Computed values

4H-silicon carbide, Ca_Si defect, lattice site of multiplicity 2 and Wyckoff letter a, bonded to 4 C, bond lengths averaging 1.88 Å / DFT-HSE06 / dNN(Ca–C) at q = -2: 2.23 Å / displacement of Ca from the lattice site in charge state -2: 0.08 Å